Formula; Space group; System; Method; Remark; Result
AgCl; -; slab cut parallel to the (001) plane, about 11 Å thick, with lithium in place of the outermost silver; SCAN; -; electron affinity 3.2 eV
Pt4GeSi; C2/m; (010) surface, 8.0 Å film; GGA-PBEsol; doubtful: it includes the strain energy of another functional's geometry; surface energy 1.8 J/m2
SnSiO4; C2221; -; SevenNet-0+D3(BJ) (machine-learned potential); -; "shear modulus (Hill average) 15.74 GPa; Young's modulus (Hill average) 34.08 GPa; highest zone-centre vibration of the computed cell 989.8 cm⁻¹"
Zn2AsBr; R3m; nanosheet, 3 monolayers; PBE+D3; doubtful; work function 3.9 eV
CsMn2P2; I4/mmm; -; GGA-PBE; -; net moment 0.7 μB/atom
cubic K2SiF6; Fm-3m; (110) surface, 11.5 Å film; GGA-PBEsol; -; surface energy 0.2 J/m2
In2GaAlSb4; Cm; -; GGA-PBE; -; volume 33 Å³/atom
TiPtSe4; P-3m1; neutral missing selenium atom (v_Se) (next to 3 Ti), periodic cell with 24 atoms; GFN1-xTB (tight binding); doubtful: it relaxed to a cell whose proportions differ from the given one's by over 8%; density of states within about 0.4 eV of the Fermi level 1.008 states/eV per atom